Within PET-OMat-S (machine-learned potential), the (110) surface of ZnSnSb2 (I-42d) (8.8 Å film) is found to have an E_surf of 0.43 J m⁻².
Within PBEsol, the (11-20) surface of Al5P3As2 (R3m) (7.9 Å film) is found to have an E_surf of 0.88 J m⁻².